SevenNet-0 (machine-learned potential) run on trigonal ZnNiSb₂ (space group P3̄m1) finished: shear modulus (Hill average) = 9.31 GPa, Young's modulus (Hill average) = 26.61 GPa, elastic constant C11 = 85.24 GPa, elastic constant C12 = 53.90 GPa, elastic constant C13 = 46.59 GPa, elastic constant C33 = 98.22 GPa
r²SCAN run on PtCu2 (space group C2/m) finished: lowest optical phonon at the zone centre (negative if imaginary) = 86.98 cm⁻¹
r²SCAN run on monoclinic Zr₆Al₂GaN₃ (space group C2/m) finished: mean distance from Ga to its 12 nearest neighbours = 3.103 Å, mean distance from Al to its 12 nearest neighbours = 3.106 Å
PET-OMat-S (machine-learned potential) run on tetragonal Pb₅C₄Ge (space group I4̄m2), +0.5% biaxial strain in the (001) plane finished: volume = 21.8 Å³ per atom